{"compound": "B3PAsSb", "space_group": "Imm2", "method": "PBEsol+D3", "conduction-band effective mass [m0]": 0.33}
{"compound": "HfNiGe", "space_group": "F-43m", "system": "-2.4% biaxial strain in the (001) plane", "method": "PET-OMat-S (machine-learned potential)", "mean atomic volume [Å^3/atom]": 16.1}